First-principles data

Within r²SCAN, vanadium dioxide(B) (space group C2/m, #12) is found to have an absolute ratio of negative- to positive-Grüneisen mode contributions to thermal expansion at 300 K, calculated with r²SCAN of 13 %, an orientationally averaged coefficient of linear thermal expansion αL at 300 K from fully quasiharmonic r²SCAN calculations of 4.7 ppm/°C and a relaxation strength for thermoelastic damping (TED) at 300 K from r2SCAN of 3.34 parts per thousand. As measured, VO2 (monoclinic, low-temperature, P21/c) has a linear thermal expansion coefficient of 6.4 10⁻⁶/K (290 to 335 K, average over directions). Within r²SCAN, Mo2GaC MAX phase (space group P63/mmc) is found to have an absolute ratio of negative- to positive-Grüneisen mode contributions to thermal expansion at 300 K, calculated with r²SCAN of 0.00 % and an orientationally averaged coefficient of linear thermal expansion αL at 300 K from fully quasiharmonic r²SCAN calculations of 7.9 ppm/°C. Within r²SCAN, Co3Al2B2 (space group Cmmm, #65) is found to have an absolute ratio of negative- to positive-Grüneisen mode contributions to thermal expansion at 300 K, calculated with r²SCAN of 0.00 %, an orientationally averaged coefficient of linear thermal expansion αL at 300 K from fully quasiharmonic r²SCAN calculations of 9.9 ppm/°C and a thermally induced film stress on silicon per unit temperature difference (from the r2SCAN expansion coefficient) of 2.81 MPa/K. Ag2BeGeO4 (space group I-4) was studied in r²SCAN, where its absolute ratio of negative- to positive-Grüneisen mode contributions to thermal expansion at 300 K, calculated with r²SCAN equals 0.00 %, its orientationally averaged coefficient of linear thermal expansion αL at 300 K from fully quasiharmonic r²SCAN calculations equals 8.8 ppm/°C and its relaxation strength for thermoelastic damping (TED) at 300 K from r2SCAN equals 9.12 parts per thousand. Within r²SCAN, Co3Ni7 (space group C2/m) is found to have an absolute ratio of negative- to positive-Grüneisen mode contributions to thermal expansion at 300 K, calculated with r²SCAN of 2 %, an orientationally averaged coefficient of linear thermal expansion αL at 300 K from fully quasiharmonic r²SCAN calculations of 11.1 ppm/°C and an absolute deviation of the average CLTE at 300 K from 21 × 10⁻⁶/K, calculated with r²SCAN of 10.5 ppm/°C. Th2S3-type titanium sesquioxide (space group Pnma, #62) was studied in r²SCAN, where its absolute ratio of negative- to positive-Grüneisen mode contributions to thermal expansion at 300 K, calculated with r²SCAN equals 0.00 %, its orientationally averaged coefficient of linear thermal expansion αL at 300 K from fully quasiharmonic r²SCAN calculations equals 7.7 ppm/°C and its r2SCAN thermal pressure coefficient between 300 and 1000 K equals 6.85 MPa/K. Measurements on Ti2O3 (R-3c) find a linear thermal expansion coefficient of -5.8 10⁻⁶/K (along a, 283 to 333 K). Ca2NiRh4B4 (space group Fmmm, #69) was studied in r²SCAN, where its absolute ratio of negative- to positive-Grüneisen mode contributions to thermal expansion at 300 K, calculated with r²SCAN equals 0.00 %, its orientationally averaged coefficient of linear thermal expansion αL at 300 K from fully quasiharmonic r²SCAN calculations equals 8.8 ppm/°C and its thermally induced film stress on silicon per unit temperature difference (from the r2SCAN expansion coefficient) equals 1.87 MPa/K. Within r²SCAN, rock-salt TiN (space group Fm-3m) is found to have an absolute ratio of negative- to positive-Grüneisen mode contributions to thermal expansion at 300 K, calculated with r²SCAN of 0.00 % and an orientationally averaged coefficient of linear thermal expansion αL at 300 K from fully quasiharmonic r²SCAN calculations of 7.2 ppm/°C. Measurements on it find a linear thermal expansion coefficient of 9.3 10⁻⁶/K (cubic). MgNiP (space group Pnma, #62) was studied in r²SCAN, where its absolute ratio of negative- to positive-Grüneisen mode contributions to thermal expansion at 300 K, calculated with r²SCAN equals 0.00 %, its orientationally averaged coefficient of linear thermal expansion αL at 300 K from fully quasiharmonic r²SCAN calculations equals 16.7 ppm/°C and its (∂T/∂P)_S at 300 K (r2SCAN) equals 4.85 K/GPa. Within r²SCAN, Fe3Al (space group Fm-3m) is found to have an absolute ratio of negative- to positive-Grüneisen mode contributions to thermal expansion at 300 K, calculated with r²SCAN of 0.00 % and an orientationally averaged coefficient of linear thermal expansion αL at 300 K from fully quasiharmonic r²SCAN calculations of 13.2 ppm/°C. Experimentally, it has a linear thermal expansion coefficient of 11.5 10⁻⁶/K (DO3, nominal Fe3Al, alloy listed with about 2.5 wt% Cr and 1 wt% Nb). BaLaGa3O7 (space group Cmm2, #35) was studied in r²SCAN, where its absolute ratio of negative- to positive-Grüneisen mode contributions to thermal expansion at 300 K, calculated with r²SCAN equals 1 %, its orientationally averaged coefficient of linear thermal expansion αL at 300 K from fully quasiharmonic r²SCAN calculations equals 7.6 ppm/°C and its absolute difference between the r2SCAN mean linear thermal expansion coefficient from 300 to 1000 K and 5 × 10⁻⁶/K equals 3.44 ppm/°C. B2 NiAl (space group Pm-3m) was studied in r²SCAN, where its absolute ratio of negative- to positive-Grüneisen mode contributions to thermal expansion at 300 K, calculated with r²SCAN equals 0.00 %, its orientationally averaged coefficient of linear thermal expansion αL at 300 K from fully quasiharmonic r²SCAN calculations equals 12.0 ppm/°C and its absolute deviation of the average CLTE at 300 K from 21 × 10⁻⁶/K, calculated with r²SCAN equals 9.6 ppm/°C. Experiment gives it a linear thermal expansion coefficient of 15.1 10⁻⁶/K (B2 (CsCl type)). Within r²SCAN, ZrTiN (space group Pmmn, #59) is found to have an absolute ratio of negative- to positive-Grüneisen mode contributions to thermal expansion at 300 K, calculated with r²SCAN of 0.00 % and an orientationally averaged coefficient of linear thermal expansion αL at 300 K from fully quasiharmonic r²SCAN calculations of 6.6 ppm/°C. Within r²SCAN, wurtzite-stannite Cu2MgSiSe4 is found to have an absolute ratio of negative- to positive-Grüneisen mode contributions to thermal expansion at 300 K, calculated with r²SCAN of 7 %, an orientationally averaged coefficient of linear thermal expansion αL at 300 K from fully quasiharmonic r²SCAN calculations of 10.4 ppm/°C, a maximum directional CTE α_max (r2SCAN, 300 K) of 12.5 ppm/°C, a lowest linear thermal expansion coefficient in any direction at 300 K (r2SCAN) of 7.9 ppm/°C and a r2SCAN linear CTE along the least expanding axis at 300 K of 7.9 ppm/°C. ordered Cd0.75Zn0.25S (space group I-42m, #121) was studied in r²SCAN, where its absolute ratio of negative- to positive-Grüneisen mode contributions to thermal expansion at 300 K, calculated with r²SCAN equals 30 %, its orientationally averaged coefficient of linear thermal expansion αL at 300 K from fully quasiharmonic r²SCAN calculations equals 5.5 ppm/°C and its absolute deviation of the average CLTE at 300 K from 17 × 10⁻⁶/K, calculated with r²SCAN equals 11.62 ppm/°C. Mg6Cu16Si7 (space group Fm-3m) was studied in r²SCAN, where its absolute ratio of negative- to positive-Grüneisen mode contributions to thermal expansion at 300 K, calculated with r²SCAN equals 0.00 %, its orientationally averaged coefficient of linear thermal expansion αL at 300 K from fully quasiharmonic r²SCAN calculations equals 17.2 ppm/°C and its estimated high-T (∂P/∂T)_V from r2SCAN equals 5.99 MPa/K. ordered MgSiAs1.5P0.5 (space group C2, #5) was studied in r²SCAN, where its absolute ratio of negative- to positive-Grüneisen mode contributions to thermal expansion at 300 K, calculated with r²SCAN equals 22 %, its orientationally averaged coefficient of linear thermal expansion αL at 300 K from fully quasiharmonic r²SCAN calculations equals 4.8 ppm/°C, its maximum directional CTE α_max (r2SCAN, 300 K) equals 9.1 ppm/°C, its lowest linear thermal expansion coefficient in any direction at 300 K (r2SCAN) equals -3.6 ppm/°C and its r2SCAN linear CTE along the least expanding axis at 300 K equals -3.6 ppm/°C. Within r²SCAN, LiBa2Fe2N3 (space group C2/c, #15) is found to have an absolute ratio of negative- to positive-Grüneisen mode contributions to thermal expansion at 300 K, calculated with r²SCAN of 0.00 % and an orientationally averaged coefficient of linear thermal expansion αL at 300 K from fully quasiharmonic r²SCAN calculations of 13.1 ppm/°C. polar orthorhombic zirconium dioxide was studied in r²SCAN, where its absolute ratio of negative- to positive-Grüneisen mode contributions to thermal expansion at 300 K, calculated with r²SCAN equals 0.00 %, its orientationally averaged coefficient of linear thermal expansion αL at 300 K from fully quasiharmonic r²SCAN calculations equals 7.4 ppm/°C, its maximum directional CTE α_max (r2SCAN, 300 K) equals 8.8 ppm/°C, its lowest linear thermal expansion coefficient in any direction at 300 K (r2SCAN) equals 5.8 ppm/°C, its r2SCAN linear CTE along the least expanding axis at 300 K equals 5.8 ppm/°C and its range of linear CTE across the three axes (r2SCAN, 300 K) equals 3.02 ppm/°C. When ZrO2 (phase not stated) is measured, the linear thermal expansion coefficient is 10.5 10⁻⁶/K (structural ceramic). Within r²SCAN, B2 MnNi is found to have an absolute ratio of negative- to positive-Grüneisen mode contributions to thermal expansion at 300 K, calculated with r²SCAN of 0.00 % and an orientationally averaged coefficient of linear thermal expansion αL at 300 K from fully quasiharmonic r²SCAN calculations of 9.7 ppm/°C. cubic perovskite strontium metasilicate was studied in r²SCAN, where its absolute ratio of negative- to positive-Grüneisen mode contributions to thermal expansion at 300 K, calculated with r²SCAN equals 0.00 %, its orientationally averaged coefficient of linear thermal expansion αL at 300 K from fully quasiharmonic r²SCAN calculations equals 11.1 ppm/°C and its thermal pressure coefficient αK_T in the Dulong–Petit limit from r2SCAN equals 9.28 MPa/K. Within r²SCAN, olivine-type LiScSiO4 is found to have an absolute ratio of negative- to positive-Grüneisen mode contributions to thermal expansion at 300 K, calculated with r²SCAN of 0.00 % and an orientationally averaged coefficient of linear thermal expansion αL at 300 K from fully quasiharmonic r²SCAN calculations of 11.5 ppm/°C. Within r²SCAN, Sc3NiSi3 (space group C2/m) is found to have an absolute ratio of negative- to positive-Grüneisen mode contributions to thermal expansion at 300 K, calculated with r²SCAN of 0.00 %, an orientationally averaged coefficient of linear thermal expansion αL at 300 K from fully quasiharmonic r²SCAN calculations of 10.1 ppm/°C and an absolute deviation of the average CLTE at 300 K from 21 × 10⁻⁶/K, calculated with r²SCAN of 11.3 ppm/°C. KTa3O8 (space group P2_1/c, #14) was studied in r²SCAN, where its absolute ratio of negative- to positive-Grüneisen mode contributions to thermal expansion at 300 K, calculated with r²SCAN equals 1 %, its orientationally averaged coefficient of linear thermal expansion αL at 300 K from fully quasiharmonic r²SCAN calculations equals 9.4 ppm/°C and its relaxation strength for thermoelastic damping (TED) at 300 K from r2SCAN equals 7.05 parts per thousand.